Simulation summary

the gas-phase reaction Si3H8 → SiH3SiSiH3 + H2 / PBE0-D3(BJ) (remark: the same calculation in ωB97M-V missed its lab check on main-group barriers; the saddle lies below the separated products) / enthalpy of activation at 298 K for a single step: 189.6 kJ mol⁻¹ / ΔS‡ at 298 K and 1 bar for one step: 5 J/(mol K)